According to PBEsol, the (001) surface of V4CuTe8 (space group F-43m) (5.4 Å film) has a density of states within about 0.2 eV of the Fermi level of 0.622 states/eV per atom, a spin polarisation near the Fermi level of -7.48 % and a largest spin moment on one atom of 0.950 μB.
At the PBEsol level, a (10-10)-oriented Ba3MnSb2O6 surface (space group #164) (5.0-Å-thick slab) shows a density of states within about 0.2 eV of the Fermi level of 0.477 states/eV per atom, a spin polarisation near the Fermi level of 56.61 % and a largest spin moment on one atom of 2.985 μB.
According to PBEsol, a (010)-oriented RuAgO4 surface (space group #2) (9.6-Å-thick slab) has a density of states within about 0.2 eV of the Fermi level of 0.388 states/eV per atom.
At the N12 level, a (100)-oriented Rh3NiB2 surface (space group #12) (5.5-Å-thick slab) shows a density of states within about 0.2 eV of the Fermi level of 1.238 states/eV per atom.
At the PBEsol level, a (100)-oriented RhNi surface (space group #141) (7.2-Å-thick slab) shows a density of states within about 0.2 eV of the Fermi level of 1.913 states/eV per atom.
At the HSE06 level, Mg3RhGa2 (space group #71) shows a density of states within about 0.2 eV of the Fermi level of 0.351 states/eV per atom.
At the HSE06 level, a (110)-oriented NbCuAl surface (space group #107) (8.1-Å-thick slab) shows a density of states within about 0.2 eV of the Fermi level of 0.383 states/eV per atom.
At the HSE06 level, a (001)-oriented ScPtAg surface (space group #129) (8.7-Å-thick slab) shows a density of states within about 0.2 eV of the Fermi level of 0.490 states/eV per atom.
At the LDA level, a (100)-oriented PdGaAl surface (space group #107) (10.0-Å-thick slab) shows a density of states within about 0.2 eV of the Fermi level of 0.256 states/eV per atom.
At the HISS level, a (110)-oriented Ni3CuAl2 surface (space group #123) (8.2-Å-thick slab) shows a density of states within about 0.2 eV of the Fermi level of 0.364 states/eV per atom.
According to HISS, SrCaAg (space group #12) has a density of states within about 0.2 eV of the Fermi level of 0.599 states/eV per atom.
At the r2SCAN+SOC level, a (100)-oriented RuSn2 surface (space group #140) (12.7-Å-thick slab) shows a density of states within about 0.2 eV of the Fermi level of 0.690 states/eV per atom.
According to BLYP, Sr6MgAg (space group #139) has a density of states within about 0.2 eV of the Fermi level of 0.879 states/eV per atom.
According to r2SCAN+SOC, a (110)-oriented ordered IrIn0.2Ga0.8 surface (space group #123) (8.5-Å-thick slab) has a density of states within about 0.2 eV of the Fermi level of 0.436 states/eV per atom.
According to PBEsol, a (001)-oriented CaIr4Si2 surface (space group #136) (3.8-Å-thick slab) has a density of states within about 0.2 eV of the Fermi level of 0.788 states/eV per atom.
According to rev-vdW-DF2, the (100) surface of LaPtGa2Al (space group Imm2) (4.3 Å film) has a density of states within about 0.2 eV of the Fermi level of 0.873 states/eV per atom.
At the r²SCAN level, a slab cut parallel to the (110) plane of Rh4Pt5 (thickness ≈ 12 Å, indexed as {100} in the underlying cubic cell, Ir substituted for the outermost Pt) shows a density of states within about 0.2 eV of the Fermi level of 1.504 states/eV per atom.
According to OFR2, Zr4SnC2Sb (space group P-6m2) has a density of states within about 0.2 eV of the Fermi level of 0.507 states/eV per atom.
According to PBEsol, the (11-20) surface of NiAl (space group P3m1) (8.2 Å film) has a density of states within about 0.2 eV of the Fermi level of 0.742 states/eV per atom.
According to optB88-vdW, a (110)-oriented TaNb2W3 surface (space group #123) (9.1-Å-thick slab) has a density of states within about 0.2 eV of the Fermi level of 0.803 states/eV per atom.
At the HSE03 level, Ti2Au (space group I4/mmm) shows a density of states within about 0.2 eV of the Fermi level of 0.317 states/eV per atom and a mean Fermi velocity of 5.221 10⁵ m/s.
According to WC, Zr4InGeN2 (space group #187) has a density of states within about 0.2 eV of the Fermi level of 0.442 states/eV per atom.
According to PBEsol, CaLa2Ni4Ga2 (space group #12) has a density of states within about 0.2 eV of the Fermi level of 0.635 states/eV per atom.
According to BEEF-vdW, Ta2VMo3 (space group P4/mmm) has a density of states within about 0.2 eV of the Fermi level of 0.720 states/eV per atom.
According to PBEsol, the (100) surface of RhPd2Cu5 (space group I4/mmm) (5.7 Å film) has a density of states within about 0.2 eV of the Fermi level of 1.144 states/eV per atom.
According to HSE06, a slab cut parallel to the (11-20) plane of CaNiSi2 (~8 Å thick, indexed on the ordered crystal's axes) has a density of states within about 0.2 eV of the Fermi level of 0.286 states/eV per atom.
According to PBEsol, a (10-10)-oriented Hf3Co2Zn3 surface (space group #189) (17.4-Å-thick slab) has a density of states within about 0.2 eV of the Fermi level of 0.700 states/eV per atom.
At the r²SCAN level, PdNiSn (space group #189) shows a density of states within about 0.2 eV of the Fermi level of 0.293 states/eV per atom.
According to r²SCAN, a (110)-oriented Sc3Te4 surface (space group #12) (3.9-Å-thick slab) has a density of states within about 0.2 eV of the Fermi level of 1.117 states/eV per atom.
At the OFR2 level, Ag2H2F5 (space group Immm) shows a density of states within about 0.2 eV of the Fermi level of 0.550 states/eV per atom.
According to PBEsol, VMnFeAl (space group F-43m) has a density of states within about 0.2 eV of the Fermi level of 0.712 states/eV per atom, a mean Fermi velocity of 2.109 10⁵ m/s, a spin polarisation near the Fermi level of -80.62 %, a shear modulus (Hill average) of 126.4 GPa, a Young's modulus (Hill average) of 319.4 GPa and an elastic constant C11 of 371.6 GPa.
According to HSE06, MnP-type vanadium(II) sulfide has a density of states within about 0.2 eV of the Fermi level of 0.612 states/eV per atom.